{"formula": "rhombohedral intermetallic InGaBi₂", "sg": "R3m, #160", "xc": "PBEsol", "cell volume per atom [Å^3/atom]": 34.8}
{"formula": "CeCoNiAs2", "sg": "P4/nmm", "xc": "PBEsol", "cell volume per atom [Å^3/atom]": 15.6}